RuCp2 adsorbed on α-quartz SiO2(0001) with 9.7 geminal silanols per nm², coverage 0.70 per nm², intact by r2SCAN+rVV10 -> shortest nonbonded distance from Ru of the adsorbed species to H of the substrate surface 2.55 Å, largest change in Ru-C bond length on adsorption 0.016 Å